[r2SCAN+rVV10] adsorbed cobalt cluster of 5 atoms on clean AlN(10-10), energetically best mounded or standing shape: minimum Co–Co distance within the cluster = 2.26 angstrom, shortest adsorbate–N(surface) distance = 2.01 angstrom, sum of the Bader charges of the cluster atoms = -0.12 e, total Hirshfeld spin moment of the cluster = 10.8 μ_B, cluster–support adhesion energy, E_adh (gas-phase cluster fixed in the adsorbed geometry as reference, positive for binding) = 7.85 eV
[r2SCAN+rVV10] a 6-atom Co cluster on monolayer MoTe2, lowest heaped or upright form (remark: an atom lies within the surface): minimum Co–Co distance within the cluster = 2.23 angstrom, shortest adsorbate–Mo(surface) distance = 2.41 angstrom, sum of the Bader charges of the cluster atoms = 0.05 e, total Hirshfeld spin moment of the cluster = 9.8 μ_B, cluster–support adhesion energy, E_adh (gas-phase cluster fixed in the adsorbed geometry as reference, positive for binding) = 4.89 eV